Simulation summary

* C on O's site with added H near the interface of amorphous SiO2 on amorphous InGaZnO4 (model 2), a-SiO2 side of interface 1, d = 1.7 Å: HISS (remark: one site in one model; includes a wider rearrangement of the stack; an unsure charge correction; the passivant doesn't stay bonded at the defect; a nearby site is lower; a lower state of another sort isn't counted; not checked against measurements) binding energy Eb referenced to an isolated H atom, positive for a bound state, for the Fermi level at the valence band maximum of amorphous InGaZnO4 4.82 eV, binding energy Eb referenced to an isolated H atom, positive for a bound state, for the Fermi level at the middle of the amorphous InGaZnO4 band gap 3.04 eV
* amorphous indium gallium zinc oxide with an atomic ratio of In:Ga:Zn = 3:2:1, O atom (neighbours Ga at 2.01 Å (which has 5 O), In at 2.12 Å (5 O), In at 2.12 Å (5 O), Zn at 2.15 Å (5 O)), quenched structure 1, no defects, broadening of 1 eV, energy axis shifted so the ZnO peak matches experiment: r²SCAN with a full core hole (remark: not checked against measurements; a learned potential made the glass) cross section at the 1st of 3 maxima in the O K-edge NEXAFS spectrum 1.11 Mb, O K-edge absorption cross section at the 2nd of 3 peaks 0.75 Mb, σ_peak (O K-edge XAS, peak 3 of 3) 0.69 Mb
* reaction cyclo[CH2CH2CH2CH2CH]* → cyclo[CH2CH2CH2CHCH]* + H* on Mo/N-terminated β-Mo2N(001): rev-vdW-DF2 (remark: this method missed its lab check) ETS − EIS, with the adsorbed reactant as initial state 0.38 eV
* beta-gallium oxide, Li incorporated on the Ga sublattice adjacent to N incorporated on the O sublattice (Li_Ga–N_O), charge 0, spin 1/2, on the O site with 3 Ga at a mean 1.91 Å and the Ga site with 6 O at a mean 2.00 Å, about C1 symmetry, nucleus: Ga with 4 O at 1.80 to 1.96 Å, 2.78 Å from the atom with the most spin: DD-PBE0 on HSE06 geometries (remark: the isotropic part lacks core polarization) ⁶⁹Ga isotropic hyperfine coupling -11.2 MHz, ⁶⁹Ga anisotropic hyperfine parameter b (A∥ = a + 2b) 1.02 MHz
* clean Rh(111) surface, I atom (bonded to 3 Rh of the surface) of reacted TiI4 (split into I3Ti (on Rh) and I (on Rh)), coverage 1.01 × 10¹⁴ cm⁻²: r²SCAN ΔSCF on r²SCAN+rVV10 geometries (remark: not checked against measurements; other products may be lower) core-level I 3d5/2 binding-energy shift (relative to I bonded to Ti in gaseous titanium tetraiodide, after adding the adsorbate-free surface's work function) -1.32 eV, initial-state part of the I 3d5/2 shift (relative to I bonded to Ti in gaseous titanium tetraiodide, after adding the adsorbate-free surface's work function) 1.26 eV, final-state (screening) part of the I 3d5/2 shift (relative to I bonded to Ti in gaseous titanium tetraiodide, after adding the adsorbate-free surface's work function) -2.58 eV
* a 2-atom Bi cluster on bare GaN(10-10), unreacted with the surface: rev-vdW-DF2 (remark: the same calculation in r2SCAN+rVV10 missed its lab check) heaped or upright form energy, taken relative to the flat-lying form 2.47 eV
* Al2O3 (amorphous, clean surface), etch step COF2(g) → COF (on 1 Al and 1 O) + F (on 1 Al), with the surface's O-Al parted (COF2 breaking its C-F bond), 1.11 nm² surface cell: r²SCAN+rVV10 (remark: one patch of a glass that a learned potential made; the saddle covers only a later part of the step) calculated thin-slab band gap including surface states at the transition state 4.42 eV
* reaction TiCl4* + Al* → TiCl3* + AlCl* on Al-terminated γ-TiAl(110) precovered with 17.5 Al per nm², surface cell area 1.37 nm²: harmonic transition-state theory on optB88-vdW//rev-vdW-DF2 (remark: the same calculation in rev-vdW-DF2 missed its lab check on clean surfaces' barriers; the barrier may be too low, as DFT didn't follow the whole path; DFT didn't follow the whole path; may be too fast, as any rise to the separated fragments isn't counted) log10 k_fwd (s⁻¹ per site, unit coverages) at 200 °C 9.8, log10 k_fwd (s⁻¹ per site, unit coverages) at 300 °C 10.4, log10 k_fwd (s⁻¹ per site, unit coverages) at 400 °C 10.9
* zincblende gallium arsenide (space group F-43m), Si incorporated on the As sublattice adjacent to an As-site vacancy (Si_As–V_As), spin-polarized, total moment 0 μB at charge state 0 and 1 μB at charge state -1: DD-r²SCAN (remark: one charge is never the lowest (negative U); such values missed their lab check) reorganization energy in charge state 0, from the optimized geometry of charge state -1 0.39 eV, Huang-Rhys parameter for charge state 0, from the relaxed geometry of charge state -1 32, effective vibrational quantum ħΩ at charge 0 along the generalized coordinate Q between charge states 0 and -1 12 meV, reorganization energy in charge state -1, from the optimized geometry of charge state 0 0.49 eV, Huang-Rhys parameter for charge state -1, from the relaxed geometry of charge state 0 38, effective vibrational quantum ħΩ at charge -1 along the generalized coordinate Q between charge states 0 and -1 13 meV
* C2H5(ads) on PhEt/Mo(110) (PhEt coverage 1.7 nm⁻²), 1.75 nm² cell, PhEt: ethylbenzene: rev-vdW-DF2 (remark: the search may have missed a lower arrangement of the layer) minimum bond length from adsorbed-species carbon to surface molybdenum 2.26 Å, minimum bond length from adsorbed-species hydrogen to surface molybdenum 2.09 Å, longest C-H bond length in the adsorbate 1.15 Å, length of the C–C bond in the adsorbed state 1.52 Å
* intermediate in the aqueous cleavage of the Si-C bond of SiH-CH2 at a corner of the cage Si4(CH2)6, whose other corners bear H (a cluster model of SiC) by OH⁻, 3 further explicit waters, etchant at 1 mol/L, direct path with no adduct; at this point: with the bond broken and a new group on the center: ωB97M-V/SMD//B3LYP-D4 IAO charge on the central Si atom 1.41 e, q_IAO(leaving C) -1.20 e, new-bond Si–O Wiberg index 0.73
* near-interface O vacancy with incorporated F in the Si4O5N2/Si(001) stack, a-Si4O5N2 side of interface 1, d = 4.7 Å: HSE06 hybrid DFT (remark: one site in one model; its depth differs with its charge; this method missed its lab check) isotropic Si-29 hyperfine coupling constant of the atom with the largest spin density, charge state 0 -1111.4 MHz
* the transition state of the gas-phase ligand exchange Ti(CH3)2Cp2 + AlCl3 → Ti(CH3)Cp2Cl + Al(CH3)Cl2, singlet path: ωB97X-D3(BJ) length of the Ti-C bond being cleaved 2.79 Å, Ti-C Mayer bond order (breaking bond) 0.30, length of the Al-Cl bond being cleaved 2.21 Å, Al-Cl Mayer bond order (breaking bond) 0.81, length of the forming Ti–Cl bond 3.18 Å, Mayer bond order (MBO) of the Ti–Cl bond being formed 0.27
* zincblende gallium antimonide (space group F-43m), Br incorporated on the Sb sublattice (Br_Sb), μi = μi(pure element) for every species: HSE06 hybrid DFT (remark: an unsure finite-size correction; not converged with the cell's size; not checked against measurements) formation energy E_f of the defect with charge 0 for a Fermi level at the top of the valence band 1.70 eV
* single Mn adatom on free-standing pristine monolayer 1H-WSe2 under 6% biaxial tensile strain, at the highest point of the minimum-energy path through the sheet: r²SCAN+rVV10 magnitude of z relative to the sheet midplane 1.95 Å, Bader charge of Mn 0.83 e, Hirshfeld magnetic moment of Mn 3.93 μB, total magnetic moment 3 μB, shortest manganese–selenium distance 2.28 Å, shortest manganese–tungsten distance 2.48 Å
* anatase TiO2(001) hydroxylated to 4.7 terminal OH groups/nm², surface Ti atom (bonded to 5 O, and to O of the adsorbate; 1.7 Å below the adsorbate-free surface's top heavy atom) beside intact adsorbed MoO2Cl2, coverage 0.78 × 10¹⁴ cm⁻²: r²SCAN ΔSCF on r²SCAN+rVV10 geometries (remark: its lab check passed, but had no case like this; the real surface's full reconstruction is left out; its calibration, in a metal, may not carry over; less sure for a transition metal in a compound) Ti 2p3/2 core-level binding energy (CLBE, from the surface's pre-adsorption vacuum level, aligned to one measured peak) 463.67 eV